Ta2VNb (space group No. 225) was studied in MACE-MPA-0 (machine-learned potential), where its formation energy equals 0.03 eV per atom.